DFT results

crystal & method & remark & static dielectric constant \\
\hline
amorphous silicon calcium potassium oxide (Ca/(Si+Ca+K) = 0.25, K/(Si+Ca+K) = 0.07) & DFT (r2SCAN) & a learned potential made the glass & 6.09 \\
amorphous Si58H42 at 2.090 g/cm³ & DFT (r2SCAN) & a learned potential made the glass & 11.8 \\
a-SiMgON (30.3 at.% Si, 13.6 at.% Mg, 20.2 at.% O and 35.9 at.% N) & DFT (r2SCAN) & a learned potential made the glass & 9.29 \\
amorphous indium zinc hafnium oxide (Zn/(In+Zn+Hf) = 0.28, Hf/(In+Zn+Hf) = 0.06) & DFT (r2SCAN) & a learned potential made the glass & 16.2 \\
a-IGTO (Sn:In:Ga = 63:29:8) & DFT (r2SCAN) & a learned potential made the glass & 14.3 \\
a-SiAlON (37.7 at.% Si, 3.7 at.% Al, 13.5 at.% O and 45.1 at.% N) & DFT (r2SCAN) & a learned potential made the glass & 7.94 \\
a-HfZrON (23.7 at.% Hf, 14.5 at.% Zr, 32.8 at.% O and 29.1 at.% N) & DFT (r2SCAN) & a learned potential made the glass & 26.4 \\
amorphous aluminum barium oxide (Ba/(Al+Ba) = 0.3) & DFT (r2SCAN) & a learned potential made the glass & 10.5 \\